DFT results

an extra Rh atom in amorphous SrTiO3, charge 0, mean over cells by r2SCAN meta-GGA (remark: a learned potential made the glass) → Bader charge of Rh (at the transition state of migration) 0.08 e, net spin moment (at the transition state of migration) 1 μB, distance from Rh to its nearest atom (at the transition state of migration) 2.02 Å, strain energy of the glass (at the transition state of migration) 0.93 eV
Ti$_{3}$SiC$_{2}$ (P6$_{3}$/mmc), vacancy-assisted rhodium migration, substitutional on the Si site, paired with V_Si by r2SCAN meta-GGA → Bader charge of Rh (at the transition state) -1.41 e, magnetic moment of Rh (at the transition state) 0 μB, relaxation volume (at the transition state) 6.0 Å³, shortest Rh-Si distance (at the transition state) 2.40 Å, shortest Rh-Ti distance (at the transition state) 2.61 Å
amorphous AlN with one added Rh atom, defect charge 0, energetically preferred site of each cell, arithmetic mean over cells by r2SCAN meta-GGA (remark: a learned potential made the glass) → Bader charge of Rh -0.68 e, net spin moment 1 μB
an extra Rh atom in amorphous Al3O3N, charge 0, mean over cells by r2SCAN meta-GGA (remark: a learned potential made the glass) → Bader charge of Rh (at the start of migration) -0.29 e, net spin moment (at the start of migration) 1 μB, distance from Rh to its nearest atom (at the start of migration) 2.04 Å, strain energy of the glass (at the start of migration) 2.52 eV
ZrN (Fm-3m), Rh migration by the vacancy mechanism, on Zr's site, paired with a vacancy of Zr by r2SCAN meta-GGA → Bader charge of Rh (at the transition state) -0.15 e, magnetic moment of Rh (at the transition state) 0 μB, relaxation volume (at the transition state) 4.1 Å³, shortest Rh-N distance (at the transition state) 2.07 Å, shortest Rh-Zr distance (at the transition state) 2.60 Å
pristine rhodium (111) substrate, surface Rh atom (bonded to 9 Rh, and to C of the adsorbate; 0.1 Å above the adsorbate-free surface's top heavy atom) beside the adsorbed product of the step Me* → CH2* + H* (earlier: Me is adsorbed alone), 1.01 nm⁻² coverage by r2SCAN on r2SCAN+rVV10 geometries (remark: the product may have lower forms) → Bader charge of Rh (ground state) 0.06 e, Bader charge of Rh (with the core hole, counting its charge) -0.07 e
Ni$_{2}$Si (Pnma), rhodium interstitial migration, b is the shortest and c the longest lattice vector by r2SCAN meta-GGA → Bader charge of Rh (at the transition state) -1.00 e, magnetic moment of Rh (at the transition state) 0 μB, relaxation volume (at the transition state) 24.7 Å³, shortest Rh-Si distance (at the transition state) 2.16 Å, shortest Rh-Ni distance (at the transition state) 2.26 Å